baddeleyite (ZrO2), Al replacing Zr next to an O vacancy defect, charge +2, spin 1/2, on the O site with 3 Zr at a mean 2.09 Å, about C1 symmetry, nucleus: Zr with 7 O at 2.04 to 2.30 Å, 4.35 Å from the atom with the most spin | DFT-HSE06 | ⁹¹Zr quadrupole coupling constant C_Q -25.4 MHz | EFG asymmetry parameter η 0.34 | Voronoi spin population of the atom 0.004 electrons | l = 0 projected spin population in the atom's PAW sphere 0.001 electrons | p-orbital spin population in the atom's PAW sphere 0.001 electrons | atomic d spin population ρ_d (PAW sphere) 0.002 electrons